r²SCAN+rVV10 predicts that Re(0001) on WC-ended W2C(110) (ζ-Fe2N structure) has a W_sep of 5.23 J/m², an adhesion energy Wad (capped at twice the metal's surface energy) of 5.23 J/m², a θc of 50.9 ° and an equilibrium interfacial distance d0 of 1.41 angstrom.